Simulation summary

According to PBEsol, La substituting for Ba in BaMg2Ga6 (Immm) (1 in 4) has a substitutional energy of -0.19 eV.
At the HSE06 level, a vanadium-for-titanium substitution (site 4 of 4) in monoclinic ordered Hf0.125Ti0.875N (C2/m, monoclinic) (sublattice concentration 1/21) (remark: doubtful: the cells may differ in a second way, such as a distortion that only some of them made, so their differences needn't come from the stated change) shows a substitutional energy of 1.42 eV.
According to rVV10, an aluminum-for-indium substitution (Al_In) (site 1 of 4) in rhombohedral ordered InTe0.5Se0.25S0.25 (R3m, rhombohedral) (sublattice concentration 1/16) has a substitutional energy of -0.27 eV.
At the PBEsol level, a platinum-for-silicon substitution (Pt_Si) in tetragonal Fe5B2Si (I4/mcm, tetragonal) (sublattice concentration 1/4) (remark: doubtful: it relaxed to a cell whose proportions differ from the given one's by over 8%) shows a substitutional energy of 2.68 eV.
According to HSE06+D3(BJ), Bi substituting for S (next to 1 Mo and 2 Ti) in TiMo2S3Se3 (Cm) (1 in 9) (remark: doubtful: it includes the strain energy of another functional's geometry) has a substitutional energy of 2.30 eV.
According to r2SCAN, a bismuth-for-zinc substitution (Bi_Zn) in monoclinic ZnN6 (C2, monoclinic) (sublattice concentration 1/6) has a substitutional energy of 2.58 eV.
At the r2SCAN level, a carbon-for-boron substitution (C_B) in orthorhombic W2NiB2 (Immm, orthorhombic) (sublattice concentration 1/14) shows a substitutional energy of 2.23 eV.
At the MS2 level, an iridium-for-tellurium substitution (Ir_Te) (3-fold site) in tetragonal Ga2Te5 (digallium pentatelluride) (I4/m, tetragonal) (sublattice concentration 1/20) (remark: doubtful: it includes the strain energy of another functional's geometry) shows a substitutional energy of 2.57 eV.
At the r2SCAN level, a bismuth-for-germanium substitution (Bi_Ge) in orthorhombic Ag2GeS3 (Cmc21, orthorhombic) (sublattice concentration 1/6) shows a substitutional energy of 1.15 eV.
At the r2SCAN+SOC level, a carbon-for-nitrogen substitution (C_N) (4-fold site) in tetragonal Hf4N5 (I4/m, tetragonal) (sublattice concentration 1/20) (remark: doubtful: it includes the strain energy of another functional's geometry) shows a substitutional energy of 2.58 eV.
According to r2SCAN+D3(BJ)-ATM, Cl substituting for O in Zr3Al2O (P4132) (1 in 4) has a substitutional energy of 4.06 eV.
According to r2SCAN, a selenium-for-oxygen substitution (Se_O) in monoclinic Li2CuO2 (dilithium cuprate) (C2/m, monoclinic) (sublattice concentration 1/12) has a substitutional energy of 3.78 eV.